cubic diamond (C), O_C defect, q = -1, point group Cs, approximately C_2v by DFT (r2SCAN) => mean distance from O to 2 C neighbours (for the defect's O) 1.402 Å, net spin moment 1 μB